Cs2K2TeO5 (P42/mnm) | r²SCAN | one-dimensional rms displacement of Cs atoms at 0 K 0.048 Å | one-dimensional rms displacement of K atoms at 0 K 0.058 Å | one-dimensional rms displacement of Te atoms at 0 K 0.034 Å | one-dimensional rms displacement of O atoms at 0 K 0.067 Å